Simulation summary

- Sr11C2N10 (P42/mnm): DFT-r2SCAN electron density-of-states effective mass 0.47 m₀, NC (300 K) 8e+18 cm⁻³, energy separation to the next conduction band 0.38 eV, hole mass 3.0 m₀, density of states effective mass of holes 4.9 m₀, hole effective density of states (Nv) at 300 K 2.7e+20 cm⁻³
- MgBi4O8 (P1): DFT-r2SCAN electron density-of-states effective mass 2.0 m₀, NC (300 K) 6.9e+19 cm⁻³, energy separation to the next conduction band 1.55 eV, hole mass 1.1 m₀, density of states effective mass of holes 2.8 m₀, hole effective density of states (Nv) at 300 K 1.2e+20 cm⁻³
- IrLi2Na2O4 (C2/m): DFT-r2SCAN electron density-of-states effective mass 2.6 m₀, NC (300 K) 1e+20 cm⁻³, spacing of the two lowest conduction bands in the spin channel of the CBM 2.19 eV, energy separation to the opposite-spin conduction band minimum 1.90 eV, hole mass 4.5 m₀, density of states effective mass of holes 5.6 m₀
- C3H5CdNO2S (P212121): r2SCAN+rVV10 electron density-of-states effective mass 1.6 m₀, NC (300 K) 5e+19 cm⁻³, energy separation to the next conduction band 0.22 eV, hole mass 1.3 m₀, density of states effective mass of holes 2.4 m₀, hole effective density of states (Nv) at 300 K 9.6e+19 cm⁻³
- SCBO (SrCu2(BO3)2) (I-42m): DFT-r2SCAN electron density-of-states effective mass 3.3 m₀, NC (300 K) 1.5e+20 cm⁻³, spacing of the two lowest conduction bands in the spin channel of the CBM 0.36 eV, hole mass 5.1 m₀, density of states effective mass of holes 11 m₀, hole effective density of states (Nv) at 300 K 9.7e+20 cm⁻³
- TaO(PO4) (Cc): DFT-r2SCAN electron density-of-states effective mass 2.2 m₀, NC (300 K) 8.4e+19 cm⁻³, energy separation to the next conduction band 0.23 eV, hole mass 3.6 m₀, density of states effective mass of holes 9.9 m₀, hole effective density of states (Nv) at 300 K 7.8e+20 cm⁻³
- Rb2ZnH4 (Pnma): DFT-r2SCAN electron density-of-states effective mass 1.4 m₀, NC (300 K) 4.4e+19 cm⁻³, energy separation to the next conduction band 0.00 eV, hole mass 2.7 m₀, density of states effective mass of holes 5.3 m₀, hole effective density of states (Nv) at 300 K 3e+20 cm⁻³
- AmSr2O4 (Pbam): DFT-r2SCAN electron density-of-states effective mass 6.7 m₀, NC (300 K) 4.3e+20 cm⁻³, spacing of the two lowest conduction bands in the spin channel of the CBM 0.00 eV, hole mass 5.7 m₀, density of states effective mass of holes 9.2 m₀, hole effective density of states (Nv) at 300 K 7e+20 cm⁻³
- BiCaNaCl6 (P-31c): r2SCAN+rVV10 electron density-of-states effective mass 3.0 m₀, NC (300 K) 1.3e+20 cm⁻³, energy separation to the next conduction band 0.00 eV, hole mass 11 m₀, density of states effective mass of holes 18 m₀, hole effective density of states (Nv) at 300 K 1.9e+21 cm⁻³
- K2FeAlB2P4O18H2 (P1): r2SCAN+U electron density-of-states effective mass 26 m₀, NC (300 K) 3.2e+21 cm⁻³, spacing of the two lowest conduction bands in the spin channel of the CBM 0.04 eV, hole mass 8.6 m₀, density of states effective mass of holes 8.5 m₀, hole effective density of states (Nv) at 300 K 6.2e+20 cm⁻³
- AgTl2PSe4 (I-4): r2SCAN+rVV10 electron density-of-states effective mass 0.93 m₀, NC (300 K) 2.3e+19 cm⁻³, energy separation to the next conduction band 0.76 eV, hole mass 0.56 m₀, density of states effective mass of holes 0.87 m₀, hole effective density of states (Nv) at 300 K 2e+19 cm⁻³
- Bi2ZrO5 (Pnma): DFT-r2SCAN electron density-of-states effective mass 0.56 m₀, NC (300 K) 1.1e+19 cm⁻³, energy separation to the next conduction band 0.42 eV, hole mass 0.68 m₀, density of states effective mass of holes 0.75 m₀, hole effective density of states (Nv) at 300 K 1.6e+19 cm⁻³